{"formula": "wolframite-type scandium tantalate", "case": "+1.5% biaxial strain parallel to (010)", "xc": "HSE06", "calculated electronic band gap [eV]": 5.6}
{"formula": "ScGa4AlN6", "sg": "P3m1", "xc": "PBEsol+SOC", "calculated Eg^dir [eV]": 2.343}
{"formula": "stibnite-type bismuth trisulfide", "case": "-1.6% strain applied along the [001] axis", "measured": "Bi2S3 (Pnma): smallest direct gap 1.7 eV (electrodeposited film)", "xc": "DD-RSH-CAM+SOC", "calculated Eg^dir [eV]": 1.424}
{"formula": "Ge5SSe3Te", "sg": "I4mm, no. 107", "xc": "rVV10", "hole effective mass (harmonic mean over directions) [m_0]": 0.125}
{"formula": "LuMg5Pd3Zn3", "sg": "Imm2", "xc": "PBEsol", "heat of formation [eV/atom]": -0.4}
{"formula": "MoZr2CN", "sg": "C2, no. 5", "xc": "MACE-MPA-0 (machine-learned potential)", "Hill-averaged shear modulus GH [GPa]": 82.61, "E_VRH [GPa]": 218.7, "ν (Hill average)": 0.323, "longitudinal sound speed in the polycrystalline material [km/s]": 6.524, "vt (polycrystal) [km/s]": 3.333, "Debye temperature (elastic) [K]": 465.8}
{"formula": "magnesium cyanamide (MgCN2)", "sg": "R-3m, no. 166", "case": "ε_biax = +2% in the (0001) plane, all other strains zero", "xc": "PBEsol", "total energy per atom referenced to zero strain [meV atom⁻¹]": 4.724, "half-trace of the in-plane stress tensor (compression negative) [GPa]": 3.572}
{"formula": "Sb4Te4SeS", "sg": "P2/m, no. 10", "xc": "MACE-MPA-0+D3(BJ) (machine-learned potential)", "Hill-averaged shear modulus GH [GPa]": 17.74, "E_VRH [GPa]": 44.83, "ν (Hill average)": 0.264, "longitudinal sound speed in the polycrystalline material [km/s]": 2.975, "vt (polycrystal) [km/s]": 1.686, "Debye temperature (elastic) [K]": 180.6}
{"formula": "ScAcTeO6", "sg": "P312, no. 149", "case": "-2% strain applied along the [0001] axis", "xc": "r²SCAN", "remark": "without LO-TO splitting", "highest phonon wavenumber at q = 0 (without LO–TO splitting) [1/cm]": 704}
{"formula": "Sc2RhPd", "sg": "Fm-3m", "xc": "PBEsol", "electronic density of states near the Fermi level (within about 0.2 eV) [states/eV per atom]": 0.556, "⟨vF⟩ [10⁵ m/s]": 5.940, "ħω_p (directional average) [eV]": 5.744, "mean ρ0 × λ over crystal directions [10⁻¹⁶ Ω m²]": 9.445}
{"formula": "Cu2BeSiSe4", "sg": "I-42m, no. 121", "xc": "MS-PBEl", "calculated electronic band gap [eV]": 1.0}
{"formula": "ordered In0.5Al1.5Ru", "sg": "P4/mmm, no. 123", "xc": "PET-OMAD-S (machine-learned potential)", "remark": "doubtful: it relaxed to a cell whose proportions differ from the given one's by over 8%", "heat of formation [eV/atom]": -0.4}
{"formula": "AgMgSr", "sg": "P4/nmm, no. 129", "case": "cell parameters taken from SrMgZn", "xc": "HISS", "calculated electronic band gap [eV]": 0.0}
{"formula": "BiNb3TaN3", "sg": "Cm, no. 8", "xc": "PBEsol", "volume per atom [Å³/atom]": 15}
{"formula": "Al7CuBa2", "sg": "P-4m2, no. 115", "xc": "r²SCAN", "remark": "doubtful", "electronic density of states near the Fermi level (within about 0.2 eV) [states/eV per atom]": 0.351}
{"formula": "Na2AuAs", "sg": "Cmcm", "xc": "rSCAN", "calculated Eg^dir [eV]": 0.610}
{"formula": "ZrS2", "sg": "R-3m", "measured": "ZrS2 (P-3m1): band gap 1.82 eV", "xc": "HSE06", "calculated electronic band gap [eV]": 1.5}
{"formula": "NiYSb", "sg": "P63/mmc, no. 194", "xc": "PET-OMat-S (machine-learned potential)", "heat of formation [eV/atom]": -0.8}
{"formula": "ZnCuNiTa", "sg": "F-43m, no. 216", "xc": "PET-OMat-S (machine-learned potential)", "heat of formation [eV/atom]": -0.1}
{"formula": "PbCdTe2", "sg": "R3m, no. 160", "xc": "GW (G₀W₀@r2SCAN)", "calculated Eg^dir [eV]": 1.602}
{"formula": "ZrTi2N3", "sg": "P-6m2", "xc": "PET-OMAD-S (machine-learned potential)", "remark": "without LO-TO splitting", "highest phonon wavenumber at q = 0 (without LO–TO splitting) [1/cm]": 697}
{"formula": "caesium niobate (CsNbO3)", "sg": "R3m, no. 160", "xc": "MS-PBEl", "remark": "doubtful", "hole effective mass (harmonic mean over directions) [m_0]": 2.633}
{"formula": "Mg4BeSe5", "sg": "I-4, no. 82", "case": "cell parameters taken from BeCd4Se5", "xc": "r²SCAN", "εs": 8}
{"formula": "GaLaSe2", "sg": "Pmn21, no. 31", "xc": "HSE06", "heat of formation [eV/atom]": -1.5}